According to GGA-PBEsol, Zr3VCo2 in Fmm2, #42 (remark: doubtful: the cell and its end members may not have kept one structure) has an energy of mixing from V2Co and Zr2Co in the I4/mcm structure of 87.06 meV/atom.